Crystal, Space group, Case, Theory, Remark, Result
La6GeTe5, "C2/m, No. 12", -, HSE06, -, DOS within ~0.4 eV of E_F 0.421 states/eV per atom
Au5Ga2Ge2, "C2/m, No. 12", "substitutional cadmium impurity at the gallium site (CdGa), 1/6 substitution", PBEsol, -, DOS within ~0.4 eV of E_F 0.343 states/eV per atom
RbGaP, "C2/m, No. 12", "(010) surface plane, 7.9 Å thick layer", rMS-RPBEl, -, ionization potential (IP) 2.14 eV
Al3In2P2Sb3, "Imm2, No. 44", -, HSE06, doubtful: it includes the strain energy of another functional's geometry, In5P2Sb3–Al5P2Sb3 mixing energy (Imm2 endmembers as reference) -8.180 meV/atom
AgAuAl2O4, "P-6m2, No. 187", "(11-20) surface plane, 4.3 Å thick layer", HSE12s, -, theoretical band gap 1.82 eV
Zn4SSe2Te, "Amm2, No. 38", -, B3LYP, -, theoretical band gap 1.87 eV
MnRh2Al, Fm-3m, "(110) surface, 4.2 Å film", PBEsol, -, surface energy σ 2.30 J/m2
AgCu2AlS4, "I-42m, No. 121", -, LDA, -, DOS within ~0.4 eV of E_F 0.616 states/eV per atom
TaW3Mo3N7, "Cm, No. 8", "substitutional chromium impurity at the molybdenum site (CrMo) (site 1 of 3), 1/9 substitution", r²SCAN, -, substitutional energy -1.07 eV
neptunium diarsenide, "P4/nmm, No. 129", "(100) surface plane, 9.8 Å thick layer", PBEsol, -, work function 3.90 eV
Nb4InGaB2, P-6m2, "Ge substituting for In, 1 in 4", optB88-vdW, -, DOS within ~0.4 eV of E_F 0.344 states/eV per atom
NiCuAl, "Cmcm, No. 63", "(010) surface plane, 11.7 Å thick layer", r²SCAN, doubtful, DOS within ~0.2 eV of E_F 0.498 states/eV per atom
Y6CuSe3S2, C2/m, "(010) surface, 5.9 Å film", PBEsol, -, DOS within ~0.2 eV of E_F 0.623 states/eV per atom
Ta5Tl3, "Cmmm, No. 65", -, PBEsol, -, DOS within ~0.4 eV of E_F 0.579 states/eV per atom
Ti5AlSn2, "I4/mcm, No. 140", "(101) surface plane, 11.5 Å thick layer", PBEsol, -, DOS within ~0.2 eV of E_F 1.266 states/eV per atom
NaIrS2, "P-3m1, No. 164", "neutral lithium interstitial defect (Li_i), relative to the pure elements, supercell of 36 atoms", PBEsol, -, defect formation enthalpy ΔH_f 0.67 eV
B1 cerium antimonide, -, "(001) surface plane, 15.7 Å thick layer", LDA (VWN), doubtful, net magnetic moment μ 0.41 Bohr magnetons per atom
PdIn6, "P4/mmm, No. 123", "neutral indium vacancy defect (VIn) (site 2 of 3), in the palladium-rich limit, using a cell of 28 atoms", PBEsol, doubtful, defect formation enthalpy ΔH_f 0.32 eV
Heusler TaCo2Ga, -, "substitutional zirconium impurity at the tantalum site (ZrTa), 1/8 substitution", PBEsol+DMFT, -, highest long-lived on-site d-electron moment in the paramagnetic (PM) phase 0.497 μB; max. instantaneous d moment 1.458 μB
Ru6RhAl7, "P4/mmm, No. 123", "substitutional manganese impurity at the ruthenium site (MnRu) (site 3 of 3), doped with 16.7% manganese", HSE06, -, DOS within ~0.4 eV of E_F 0.391 states/eV per atom; spin polarisation near the Fermi level 12.60 %; net spin magnetization integrated over the cell 2.711 μB; highest spin moment of any atom 3.707 μB
LaGa3, "C2/m, No. 12", -, r²SCAN+D4, -, volume 21.3 A^3/atom
Rb2RuCl5Br, "I4mm, No. 107", -, PBEsol, -, net magnetic moment μ 0.22 Bohr magnetons per atom
VRh3, Pm-3m, "Co substituting for V, 1 in 8", HSE06, -, substitutional energy 1.49 eV
HfCrS2Te2, P2/m, -, HSE06, -, net magnetic moment μ 0.44 Bohr magnetons per atom